First-principles data

| crystal | space group | functional | volumetric mass density [g cm⁻³] | decomposition energy (negative if stable) [meV per atom] | atomization energy per atom [eV atom⁻¹] |
|---|---|---|---|---|---|
| Be6SiP2S | P-4m2 | r²SCAN+rVV10 | 2.23 | 119 | 4.14 |
| Al4As2Se3 | P21 | r²SCAN+rVV10 | 3.80 | 14 | 4.05 |